We ran r²SCAN on an O atom (bonded to 1 In and 2 Ga; to 1 In, 2 Ga and 1 Zn without the defect; 2.90 Å from the defect) at an O vacancy holding two H (charge 0; as two H on metals; the missing O was bonded to 2 Ga and 1 Zn; nearest metals Ga at 1.8 Å, Ga at 2.4 Å, Zn at 2.6 Å, Ga at 3.0 Å and Ga at 3.6 Å) in amorphous oxide with a metal composition of In:Ga:Zn = 1:4:1 (remark: not checked against measurements; a learned potential made the glass; includes a lasting rearrangement of the glass; with the core hole its sign may differ) and found that its initial-state O 1s binding-energy shift (relative to its element's mean in the defect-free film) is -0.35 eV and its initial-state O 1s binding-energy shift (relative to the same atom without the defect) is -0.06 eV.